Calculated properties

When tetragonal Nb₁₀Ra₅O₁₉ (I4/mmm, tetragonal) is calculated with r²SCAN, the shear modulus is 88 GPa and the Young's modulus is 223 GPa.
We ran r2SCAN+rVV10 on rhombohedral BiPb₂KSe₂S₂ (R3̄m, rhombohedral) and found that its shear modulus is 24 GPa and its Young's modulus is 60 GPa.
We ran r²SCAN on orthorhombic PtSc₂Si₆ (Cmmm, orthorhombic) and found that its shear modulus is 72 GPa and its Young's modulus is 175 GPa.
We ran r²SCAN on orthorhombic IrOsLaB₂ (Fdd2, orthorhombic) and found that its shear modulus is 67 GPa and its Young's modulus is 181 GPa.
When cubic AlLa₃Br₃ (Pm3̄m, cubic) is calculated with r2SCAN+rVV10, the shear modulus is 25 GPa and the Young's modulus is 64 GPa.
When CdAl3Sb3Se (R3m) is calculated with r²SCAN, the shear modulus is 26 GPa and the Young's modulus is 68 GPa.
We ran r²SCAN on MgSeO4·3H2O (P213) and found that its shear modulus is 18 GPa and its Young's modulus is 47 GPa.
We ran r2SCAN+rVV10 on tetragonal BeSr₂SbAs (I4₁22, tetragonal) and found that its shear modulus is 30 GPa and its Young's modulus is 73 GPa.